clean GaAs(110) surface, reaction NH2N(CH3)2(g) → NH2* + N(CH3)2* (dissociative adsorption; NH2 goes to the As atom and N(CH3)2 to the Ga atom) at two bonded surface atoms (bare Ga and bare As), 1.35 nm² cell
functional: r²SCAN+rVV10
remark: not checked against measurements
binding energy before reaction (negative if bound): -1.47 eV
reaction energy relative to the separated reactants: -1.28 eV

HfZrO4 in Pc, Al on Zr's site next to Si on Hf's site, polar orthorhombic phase, Hf and Zr in alternate (001) planes, charge 0, spin 1/2, about C1 symmetry, nucleus: O with 1 Si at 1.86 Å, 1 Hf at 2.10 Å and 1 Zr at 2.25 Å, 2.23 Å from the atom with the most spin
functional: DD-PBE0 on HSE06 geometries
remark: a lower, rearranged state exists
isotropic hyperfine parameter a for ¹⁷O: -47.0 MHz
anisotropic ¹⁷O hyperfine coupling constant b (A∥ = a + 2b): -41.2 MHz
electric quadrupole interaction constant eQV_zz/h of O-17: -3.12 MHz
N↑ − N↓ in the atom's Voronoi cell: 0.245 electrons

bare Ge(100), with buckled dimers (p(2×2)), I atom (bonded to Hf, and to Ge of the surface; I-Hf 2.75 Å, I-surface Ge 2.90 Å) of intact adsorbed HfI4, coverage 0.78 per nm²
functional: HSE06 ΔSCF on r²SCAN+rVV10 geometries
remark: its lab check passed, but had no case like this
I 3d5/2 core-level binding energy (CLBE, from the surface's pre-adsorption vacuum level, aligned to one measured peak): 625.34 eV

NH2 on PF3/Mo(110) at a precoverage of 3.6 PF3/nm², 1.12 nm² cell
functional: RPBE//rev-vdW-DF2
remark: the same calculation in rev-vdW-DF2 missed its lab check on clean surfaces
ΔE_form (ref. NH3(g) and H2(g)): -0.96 eV
ΔΔE_ads vs. clean surface (positive = weaker binding): -0.23 eV

gaseous Nb(O)Et3⁻, doublet, anion of: triethyloxoniobium
functional: ωB97X-D3(BJ)
lowest Hirshfeld spin population on one ethyl ligand: 0.05
highest Hirshfeld spin population on one ethyl ligand: 0.07

NiF2(110), reaction Ni* + 2 F* + SiH4(g) → Ni vacancy + NiHF(g) + SiH3F(g) at a top Ni atom (originally bonded to 5 F), 1.20 nm² cell
functional: rev-vdW-DF2//r²SCAN+rVV10
remark: r2SCAN+rVV10 missed its lab check on which materials etch; a structure isn't fully relaxed; its electronic state is in doubt
net reaction energy per atom removed: 4.09 eV

cubic Al4Sb3As in P-43m, #215, Ca_Al center, an ordered alloy
functional: HSE06
remark: not converged with the cell's size; not checked against measurements
ZPL position for electron capture by a center of charge 0: 1.25 eV
relaxation energy for electron capture in charge state 0: 0.28 eV
average phonon energy ⟨ħω⟩ for electron trapping at a defect of charge 0: 21 meV
classical barrier for electron capture by multiphonon emission at a center of charge 0: 0.86 eV
peak emission energy Eem for electron capture at charge 0 (if radiative): 0.97 eV
emission FWHM at room temperature for electron capture in charge state 0: 0.29 eV

the aqueous cleavage of the W-O bond of WO2(OH)-OWO2OH (a cluster model of WO3) by H2O2 (keeping its O-O bond), 3 further explicit waters, etchant at 1 mol/L, a path on which the metal first binds the new group
functional: r²SCAN-D4/SMD//B3LYP-D4
remark: this method missed its lab check; includes the metal's uptake of water; the metal may hold too few waters; forms with a further bridge, which can be much lower, were left out
free energy of intermediate 3 with respect to the isolated reactants at 25 °C (bond not yet cleaved, metal bearing a new group other than water): -68.6 kJ mol⁻¹
relative Gibbs energy of TS4 (hydrogen transfer, 25 °C, separated reactants taken as zero): -19.6 kJ mol⁻¹
ΔG(INT4) vs. separated reactants, bond intact and a new non-water ligand on the metal, 25 °C: -49.6 kJ mol⁻¹
ΔG of TS5 (W–O cleavage) vs. separated reactants at 25 °C: -30.3 kJ mol⁻¹
Gibbs free energy change from the separated reactants to the product complex at 25 °C: -37.5 kJ mol⁻¹